crystal, symmetry, functional, incompressibility [GPa]
orthorhombic LaNiSi2, "Cmcm, No. 63", GGA-PBEsol, 120